First-principles data

Formula & System & Theory & Remark & a_iso(¹¹⁹Sn) [MHz] & Anisotropic part (A∥ − a)/2 of the ¹¹⁹Sn hyperfine interaction [MHz] \\
\hline
rutile SnO2 & Y_{Sn}, charge 0, spin 1/2, about Cs symmetry, nucleus: Sn with 6 O at 1.99 to 2.14 Å, 2.14 Å from the atom with the most spin & PBEsol on HSE06 geometries & the isotropic part lacks core polarization & 130 & 2.58 \\